PBEsol on rescaled r²SCAN geometries predicts that chlorine trapped by the molybdenum vacancy in molybdenum mononitride [Pnma, No. 62] (remark: not checked against measurements; the small cell strains the interstitial, raising its energy) has a log10 of the vacancy-to-host-atom ratio at which half of the chlorine is trapped at 100 °C of -28.2, a log10 of the vacancy-to-host-atom ratio at which half of the chlorine is trapped at 400 °C of -15.9 and a log10 of the vacancy-to-host-atom ratio at which half of the chlorine is trapped at 800 °C of -10.1.

RPBE on rescaled r²SCAN geometries predicts that chlorine trapped by the hafnium vacancy in hafnium nitride [Fm-3m, No. 225] (remark: not checked against measurements; the small cell strains the interstitial, raising its energy) has a log10 of the vacancy-to-host-atom ratio at which half of the chlorine is trapped at 100 °C of -48.6, a log10 of the vacancy-to-host-atom ratio at which half of the chlorine is trapped at 400 °C of -27.2 and a log10 of the vacancy-to-host-atom ratio at which half of the chlorine is trapped at 800 °C of -17.2.